formula & space group & functional & result \\
\hline
intermetallic Sr2Ag4InBi3 & P-4m2 & r2SCAN+rVV10 & reflectance dip wavelength 460 nm; reflectance at the dip 40 % \\
lanthanum cerium mercury oxide (LaCeHgO2) & I4mm & r²SCAN & nearest-neighbour Ce–O distance 2.33 angstrom; nearest-neighbour La–O distance 2.40 angstrom; nearest-neighbour La–Hg distance 3.54 angstrom \\
gallium sulfide (GaS) & C2/m & r2SCAN+rVV10 & hole DOS effective mass 2.4 m_0; effective density of states in the valence band at 300 K 9.2e+19 per cm³; energy separation ΔE to the next valence band 0.01 eV \\
intermetallic Mg8CuGa2 & C2/m & r²SCAN & unscreened free-electron (Drude) plasma energy 5.44 eV; minimum unscreened plasma energy over polarizations 5.23 eV; energy of the lowest plasmon mode 12.12 eV; −ε1/ε2 at 633 nm 0.73; solar absorptance of an opaque sample 24 %; visible light transmittance of a 10 nm film 13 % \\
C2H4N4S & P2_1/c & r2SCAN+rVV10 & elastic stiffness C46 -1.4 GPa \\
potassium calcium praseodymium chloride (KCaPrCl6) & P-31c & r2SCAN+rVV10 & nearest-neighbour Ca–Cl distance 2.73 angstrom; nearest-neighbour Pr–Cl distance 2.77 angstrom; nearest-neighbour K–Cl distance 3.11 angstrom \\
Bi2IrS4Br & C2/m & HSE & computed minimum vertical gap between the valence and conduction bands 2.20 eV; computed band gap including spin-orbit coupling 1.33 eV; computed min. direct gap (incl. SOC) 1.75 eV \\
sodium lithium thallium iodide (Na3Li2TlI6) & C2/m & r2SCAN+rVV10 & Vzz at the Li nucleus 0.006 ×10²¹ V/m²; asymmetry parameter of the electric field gradient at Li 0.96; Li quadrupolar coupling constant CQ (absolute value) 0.0057 MHz; highest Li NQR frequency 0.0032 MHz; Vzz at the Tl nucleus -2.60 ×10²¹ V/m²; asymmetry parameter of the electric field gradient at Tl 0.36 \\
yttrium bismuth nitride (Y4Bi2N) & I4/mmm & r2SCAN+rVV10 & electronic density of states N(EF) with SO coupling 0.70 per eV per atom \\
cesium rubidium barium iodide (Cs3Rb2BaI6) & C2/m & r2SCAN+rVV10 & electronic density of states N(EF) with SO coupling 0.39 per eV per atom \\
Sc4InGeC2 & P-6m2 & r²SCAN & formation enthalpy -0.72 eV atom⁻¹ \\
Ba3Ce2O6 & C2/m & r2SCAN+U & average electron effective mass 2.00 m_0 \\